With RPBE//r²SCAN+rVV10, we obtain for the etch step (*O)2SiF2 + HF(g) + NH3(g) → (*O)SiF3 + *OH + NH3(g) (HF breaking the Si-O back bond, with NH3 as the proton's relay; once the site has reacted with 1 HF) on a-SiO<sub>2</sub> (1.4 free OH nm⁻²) (1.45 nm² slab cell, reaction at the Si with starting bonds of 1.58 and 1.58 Å to F and 1.59 and 1.61 Å to O, of which the 1.59 Å one is cleaved) (remark: r2SCAN+rVV10 missed its lab check on barriers; a barrierless path may exist; one patch of a glass that a learned potential made; one site of one small amorphous model; other bonds change too; the saddle may be that of another motion; the surface is metastable, as it has a lower form) a reaction barrier measured from the adsorbed initial state of 0.73 eV and an E(TS) − E(separated reactants) of -0.08 eV.

Calculations on the etch step (*Si)3Si(OH) + HCl(g) → (*Si)3SiCl + H2O(g) (HCl replacing OH) on slab of Si(111) in which every first-layer atom is bonded to one OH (1.15 nm² surface cell) with r²SCAN+rVV10 (remark: this method missed its lab check on barriers; a higher saddle may lie on the way; the saddle covers only a later part of the step) yield a reaction barrier measured from the adsorbed initial state of 0.61 eV.

With RPBE//r²SCAN+rVV10, we obtain for the reaction Ge-H* + MgCp2 → Ge-C5H5* + MgH(C5H5) (ligand's swap with surface hydrogen) on H-terminated Ge(100)-(2×1) with one H per dimer atom (1.28 nm² surface cell) (remark: not checked against measurements; no saddle was found) an activation energy with respect to the adsorbed reactant of 1.10 eV and a maximum uphill energy along the full pathway through desorption, from any state to any later one of 1.71 eV.